Calculated properties

crystal	space group	case	functional	remark	result
sapphire (Al2O3)	-	substitutional chromium on the aluminum site (CrAl), charge -2, spin 5/2, about C3 symmetry, nucleus: Al with 6 O at 1.78 to 2.00 Å, 3.85 Å from the atom with the most spin, mean of 3 alike	HSE06	the isotropic part lacks core polarization	a_iso(²⁷Al) 1.34 MHz; ²⁷Al anisotropic hyperfine constant b (A∥ = a + 2b) 0.34 MHz
gaseous ScCl(NEt2)	-	name: chloro(diethylamido)scandium	ωB97M-V//ωB97X-D3(BJ)	not checked against measurements	adiabatic ionisation potential (AIP) 5.73 eV
amorphous In-Ga-Zn oxide (In:Ga:Zn = 4:1:1)	-	In atom (with a share of the trapped electrons; neighbours O at 2.08, 2.09, 2.15 and 2.22 Å; nearest metal In at 3.08 Å; 2.03 Å from the defect) at an O vacancy (charge 0; the missing O was bonded to 4 In; nearest metals In at 1.8 Å, In at 2.0 Å, In at 2.4 Å, In at 2.7 Å and In at 3.6 Å)	r²SCAN	a learned potential made the glass; it may ionize in a larger cell	increase in s-electron count within the atomic sphere relative to the same atom without the defect 0.05
short-circuited Rh(111)/Hf0.5Zr0.5O2(111)/Rh(111) capacitor with the film in the ferroelectric Pca2_1 phase	-	6 cation planes thick, ordered alloy, fcc Rh strained to fit the film, abrupt single-domain model, polarization counted from cubic fluorite, with 1/2 H added for each outermost cation at its top interface, polarized away from the top interface	TASK on r²SCAN+rVV10 geometries	not checked against measurements	change in electron barrier height at the top interface relative to the stoichiometric interface 0.12 eV
bare Pnma-NiSi(010) (shortest cell edge along b)	-	C atom (bonded to H and 2 C, and to Si of the surface) of intact adsorbed CoCp2, surface coverage 0.89 nm⁻²	RPBE ΔSCF on r²SCAN+rVV10 geometries	its lab check passed, but had no case like this; the thin slab distorts; the surface is metastable, as it has a lower form; partly dissociated, with a bond stretched by over 18%; a bond of the surface opens	C 1s core-level binding energy relative to EF (calibrated against one experimental peak) 284.29 eV
elementary step HCHO* → HCO* + H* on C6H6-covered Mo(110) with 1.7 preadsorbed C6H6 per nm²	-	lateral cell area: 1.75 nm²	harmonic transition-state theory on r²SCAN+rVV10//rev-vdW-DF2	the same calculation in rev-vdW-DF2 missed its lab check on clean surfaces' barriers; any barrier to entering the layer is left out	log10 γ (reaction probability per gas-phase collision with the surface, no blocking by the layer, 300 °C) 0.0
Nb3B4	Immm	-	LAK	not checked against measurements	combined area of the spin-up and spin-down Fermi surfaces 28.7 Å⁻²; ⟨vF⟩ 7.35 ×10⁵ m/s; DOS at EF 0.271 states/(eV atom)
Rh interstitial in a-ZrSiO4	-	q = +1, mean over supercells	DD-PBE0 on r²SCAN geometries	not checked against measurements; a learned potential made the glass; an electronic state is unsure	barrier for 10 Å migration out of its deepest site 1.87 eV
reaction Rh(MeCp)(chd)* + O* → Rh(cyclo[C(CH2)CHCHCHCH])(chd)* + OH* on Rh(111) precovered with 7.6 O per nm²	-	1.57 nm² cell, chd: 1,3-cyclohexadiene	harmonic transition-state theory on rev-vdW-DF2	this method missed its lab check on clean surfaces' barriers; includes a transfer of charge that depends on the cell, and is probably overstated; the layer has a lower arrangement that the search missed; the layer rearranges into a higher form than its reference, and a lower one may exist; the search may have missed a lower arrangement of the layer; may be too fast, as any rise to the separated fragments isn't counted	log10 of the forward rate constant in site⁻¹ s⁻¹ at 200 °C and unit coverages 1.9; log10 of the forward rate constant in site⁻¹ s⁻¹ at 300 °C and unit coverages 3.7; log10 of the forward rate constant in site⁻¹ s⁻¹ at 400 °C and unit coverages 5.0
4H-SiC(0001) with every top-layer Si capped by one OH	-	reaction O-H* + ZnEt2 → O-ZnEt* + C2H6 (first ligand exchange), lateral cell size 0.98 nm²	HSE06-D3(BJ)//r²SCAN+rVV10 with a ωB97M-V cluster correction	r2SCAN+rVV10 missed its lab check on barriers; on the hexagonally stacked one of this polytype's two terraces	reaction barrier with respect to the adsorbed initial state 0.66 eV; energy of the transition state with respect to the infinitely separated reactants 0.12 eV; ΔE‡_rev (adsorbed products → TS) 2.21 eV; overall kinetic barrier (largest E_later − E_earlier over all pairs of states, counting desorption) 0.66 eV
OH-terminated m-ZrO2(-111) (4.5 bridging OH nm⁻²)	-	Si atom (bonded to H and 3 C) of intact adsorbed SiHMe3, surface coverage 0.75 nm⁻²	r²SCAN ΔSCF on r²SCAN+rVV10 geometries	not checked against measurements	core-level Si 2p3/2 binding-energy shift (relative to Si bonded to H and 3 C in gaseous SiHMe3) -0.52 eV; initial-state part of the Si 2p3/2 shift (relative to Si bonded to H and 3 C in gaseous SiHMe3) 0.67 eV; final-state (screening) part of the Si 2p3/2 shift (relative to Si bonded to H and 3 C in gaseous SiHMe3) -1.19 eV
hydroxylated m-HfO2(-111) surface (OH coverage: 2.3 nm⁻² terminal, 2.3 nm⁻² bridging)	-	band of the Hf-O stretch of O bonded to two Hf (mixed with the antisymmetric Hf-O stretch of O bonded to four Hf; one mode per cell) at the reacting site after the step O-H* + Hf(OMe)4 → O-Hf(OMe)3* + MeOH, A_cell = 1.3 nm²	r²SCAN+rVV10	not checked against measurements; the product may have lower forms	infrared band strength per cell for out-of-plane polarisation 32 km/mol
anatase (O2Ti)	-	nickel diffusing interstitially, path: the lowest for long-range travel, charge +2	HSE06	a rival form or path lies close; the supercell may bias an open shell's anisotropy; not checked against measurements	rate of change of the diffusion barrier with equibiaxial tensile strain in the (001) plane 54 meV/%; min. dE_m/dε over orientations (uniaxial stress ∥ [100], tensile ε > 0) -47 meV/%; maximum strain derivative of the migration barrier over orientations, uniaxial stress along [100] (tensile strain positive) 90 meV/%
diffusion of the interstitial C along the Σ11 (113)[1-10] symmetric tilt grain boundary in L12 Al3Sc	-	-	r²SCAN	not checked against measurements	Em along [1-10] 1.02 eV; Em along [33-2] 1.81 eV; minimum migration barrier over directions, relative to the bulk value -0.96 eV; migration barrier in the easiest direction minus the bulk's, plus the segregation energy -1.39 eV
3C-GaP	-	substitutional tantalum on the gallium site (TaGa), net charge +2 e	r²SCAN	-	average partial charge from Bader analysis of 4 phosphorus atoms 2.4 Å away from the defect center -0.93 e; average partial charge from Bader analysis of 12 gallium atoms 3.9 Å away from the defect center 0.80 e
SnCl4·(CH3)2NNH2 adduct preceding gas-phase protolysis to Sn(CH3N(CH3)NH)Cl3 and HCl	-	multiplicity: singlet	ωB97M-V//ωB97X-D3(BJ)	not checked against measurements	enthalpy change from the free reactants at 298 K -79.4 kJ mol⁻¹
HfO4Zr	No. 7	complex formed by substitutional aluminum on the zirconium site and substitutional yttrium on the hafnium site (AlZr–YHf), ferroelectric orthorhombic phase with alternating (001) planes of Hf and Zr, q = 0	r²SCAN	-	Bader charge on a single O atom at 1.3 Å from the defect centre -1.45 e; Bader charge on a single O atom at 1.4 Å from the defect centre -0.82 e; Bader charge on a single O atom at 2.0 Å from the defect centre -0.79 e; Bader charge on a single O atom at 2.7 Å from the defect centre, the lower of 2 distinct values there -1.42 e; average Bader charge of 2 O atoms 2.7 Å from the defect center (higher-valued of 2 types at that distance) -1.33 e; Bader charge on a single O atom at 3.0 Å from the defect centre -1.36 e
Si0.5Ge0.5(100), with OH on each dimer's Si and H on its Ge, on alternate sides of the row	-	recoil ejection of Si(OH) from the surface, kick along the outward normal to the group Si(OH) as a whole, which has 3 Si-Ge bonds to the surface and whose Si lies 2.10 Å below the highest atom, 1.22 nm² cell at 0 K, one trajectory after a recoil of 7.605 eV	r²SCAN molecular dynamics	-	maximum atomic displacement in the slab as the Si(OH) clears the surface 1.37 angstrom
reaction Ti(N(CH3)2)Cl* → TiCl* + N(CH3)2* on N/Ti-terminated TiN(100)	-	-	rev-vdW-DF2	this method puts whole depositions too far uphill	ΔrE for separately adsorbed species 1.74 eV
amorphous Ga-Zn-O with Ga:Zn = 1:1	-	O atom (bonded to 1 Ga and 2 Zn; 3.66 Å from the defect) at an O vacancy (charge +2; the missing O was bonded to 2 Ga and 1 Zn; nearest metals Ga at 1.8 Å, Zn at 2.5 Å, Ga at 2.6 Å, Ga at 2.7 Å and Ga at 3.4 Å)	LAK on r²SCAN geometries	such values missed their lab check; a learned potential made the glass; includes a lasting rearrangement of the glass	nuclear quadrupole coupling constant C_Q of ¹⁷O 4.64 MHz
beta-Ga2O3	No. 12	complex formed by substitutional iron on the gallium site and substitutional zinc on the gallium site (FeGa–ZnGa), charge -1, spin 5/2, on the Ga site with 4 O at a mean 1.84 Å and the Ga site with 6 O at a mean 2.00 Å, about C1 symmetry, nucleus: Fe with 6 O at 1.88 to 2.17 Å, part of the defect and with the most spin	PBEsol on HSE06 geometries	transition-metal guests' couplings missed their lab check; the orbital term is left out, and may be large	⁵⁷Fe isotropic HFC constant -15.5 MHz; anisotropic ⁵⁷Fe hyperfine coupling constant b (A∥ = a + 2b) 0.15 MHz
amorphous phase of In-Ga-Zn-O with 2:1:1 cation stoichiometry	-	Ga atom (with a share of the trapped electrons; neighbours O at 1.88, 1.92 and 1.99 Å; nearest metal Zn at 2.55 Å; 1.58 Å from the defect) at an O vacancy with one H 3.1 Å away (charge -1; as H on metal; the missing O was bonded to 1 Ga and 2 Zn; the metals nearest to the vacant site are Zn at 1.6 Å, Ga at 1.6 Å, Zn at 2.2 Å, Zn at 2.6 Å and In at 3.3 Å)	r²SCAN	not checked against measurements; a learned potential made the glass; the structure isn't a minimum in HSE06; it may ionize in a larger cell; metals trap two of the electrons, and in HSE06 such forms are almost never as stable as charge +1; without the cell's charged background, about 0.2 eV higher per unit of positive charge; with the core hole its sign may differ	initial-state Ga 1s binding energy relative to the average for gallium in the defect-free film -0.09 eV; defect-induced initial-state shift in the Ga 1s binding energy of the same atom -0.04 eV
otherwise H-passivated C(110) diamond surface	-	reaction H(g) + Cl* → HCl(g) (abstraction by a radical) at a surface C atom, co-adsorbed H on an adjacent C, slab supercell with 1.07 nm² surface area per side	rev-vdW-DF2//r²SCAN+rVV10	not checked against measurements	energy of reaction between isolated reactants and isolated products -1.43 eV; reaction energy from separated reactants to adsorbed products, before desorption -1.63 eV; energy required to desorb the gaseous product 0.20 eV
polar orthorhombic (Pca21) Hf0.5Zr0.5O2 with Sc on 6.25% of the cation sites and W on 3.12% of the cation sites	-	stress-free, one quasi-random Zr15Hf14Sc2WO64 cell, uniform polarization reversal with oxygen crossing the cation planes, through Pbcm	HSE06 on r²SCAN+rVV10 geometries	not checked against measurements	ΔEsw (switching barrier) 180.1 meV per formula unit